First-principles data

r2SCAN meta-GGA gives Pd5Pt7Al4 in #38 (remark: doubtful: it includes the strain energy of another functional's geometry) a formation energy referenced to the P4/mbm phases of Pt3Al and Pd3Al of -8.914 meV per atom.
HSE06 hybrid DFT gives the neutral O_i defect in CuSO4 in #112 (24-site supercell, all Δμ = 0 relative to the elemental phases) (remark: doubtful: it includes the strain energy of another functional's geometry) a formation energy E_f of 1.10 eV.
r2SCAN meta-GGA predicts that Na3PS4 in #31 (remark: doubtful: two programs disagree under PBEsol) has an optical constant n at 193 nm of 2.069.
HSEsol gives the (101) surface of Zr5AlPb2 in #140 (9.9 Å thick film) (remark: doubtful: it includes the strain energy of another functional's geometry) a surface formation energy of 1.75 J/m².
HSE06 hybrid DFT predicts that the F_S defect in NiAs-type TiS (site fraction 1/18) has a substitution energy of 0.16 eV.
DFT (PBEsol) gives the (100) surface of TiSiO4 in P-421m (4.4 Å film) a CBM depth below vacuum of 4.75 eV.
PET-OMat-S (machine-learned potential) gives RhNi4Cu4 in #139 a volume per atom of 11.6 Å³ per atom.
DFT-LDA predicts that Ti4Rh5Al in #123 has an electronic density of states near the Fermi level (within about 0.2 eV) of 0.973 states/eV per atom.
r2SCAN+rVV10+SOC predicts that the (110) surface of Cs2TaF2Br4 in #12 (6.1 Å thick film) has a surface formation energy of 0.13 J/m².
DFT (PBEsol) predicts that YbNi2AsP in #42 (remark: doubtful: it relaxed to a cell whose proportions differ from the given one's by over 8%) has a B0 of 129 GPa.
r2SCAN meta-GGA predicts that CoPt7Ge4 in #6 has a mass per unit volume of 15.68 g cm⁻³, an average distance from each atom to its closest neighbor of 2.459 Å, a lattice constant a of 6.004 Å, a cell length b of 3.907 Å, a lattice parameter c of 7.745 Å and a β angle of the conventional unit cell of 91.97 deg.
HSE06 hybrid DFT predicts that the (110) surface of NaPbIrH6 in #216 (5.2 Å thick film) has a computed energy band gap of 2.95 eV.